Computed values

Crystal	Symmetry	Case	Theory	Result
CdMgSeS	Pca2_1, No. 29	-	hybrid DFT (HSE06)	calculated E_g 2.79 eV
Sn2Hf5C3	R-3m, No. 166	(01-18) face	DFT (r2SCAN)	work function 3.64 eV
LiBiO3	Pccn	neutral Bi vacancy	DFT (r2SCAN)	vacancy-induced Δμ_tot 1 μB
Hf4Sn2CN	P-3m1	-	DFT (r2SCAN)	enthalpy of formation -0.96 eV atom⁻¹